Calculated properties

With r2SCAN meta-GGA, we obtain for HgV3O7 (R-3) a highest spin moment of any atom of 0.940 μB.